Computed values

rhombohedral Ba2Ta15O32 in #148 by G₀W₀@r2SCAN → narrowing of the bands at the Fermi level by G0W0 from r2SCAN -18 %, occupied bandwidth by G0W0 from r2SCAN 0.09 eV, quasiparticle weight Z at the Fermi level by G0W0 from r2SCAN 0.656
ZrNbB2 in Amm2 by G₀W₀@r2SCAN → narrowing of the bands at the Fermi level by G0W0 from r2SCAN -1 %, occupied bandwidth by G0W0 from r2SCAN 11.16 eV, quasiparticle weight Z at the Fermi level by G0W0 from r2SCAN 0.72
WC-type HfS by G₀W₀@r2SCAN → narrowing of the bands at the Fermi level by G0W0 from r2SCAN -6 %, occupied bandwidth by G0W0 from r2SCAN 3.33 eV, quasiparticle weight Z at the Fermi level by G0W0 from r2SCAN 0.731
1T-HfTe2 in P-3m1 by G₀W₀@r2SCAN → narrowing of the bands at the Fermi level by G0W0 from r2SCAN -14 %, occupied bandwidth by G0W0 from r2SCAN 5.52 eV, quasiparticle weight Z at the Fermi level by G0W0 from r2SCAN 0.716
In3Se4 in R-3m by G₀W₀@r2SCAN → narrowing of the bands at the Fermi level by G0W0 from r2SCAN -4 %, occupied bandwidth by G0W0 from r2SCAN 7.52 eV, quasiparticle weight Z at the Fermi level by G0W0 from r2SCAN 0.701
Hf3As2 in Pnma by G₀W₀@r2SCAN → narrowing of the bands at the Fermi level by G0W0 from r2SCAN 1 %, occupied bandwidth by G0W0 from r2SCAN 7.08 eV, quasiparticle weight Z at the Fermi level by G0W0 from r2SCAN 0.722
rhombohedral In3Te2 in #166 by G₀W₀@r2SCAN → narrowing of the bands at the Fermi level by G0W0 from r2SCAN -2 %, occupied bandwidth by G0W0 from r2SCAN 7.39 eV, quasiparticle weight Z at the Fermi level by G0W0 from r2SCAN 0.714
cubic Cs2HgAlBr6 in #225 by G₀W₀@r2SCAN → narrowing of the bands at the Fermi level by G0W0 from r2SCAN -2 %, occupied bandwidth by G0W0 from r2SCAN 7.90 eV, quasiparticle weight Z at the Fermi level by G0W0 from r2SCAN 0.592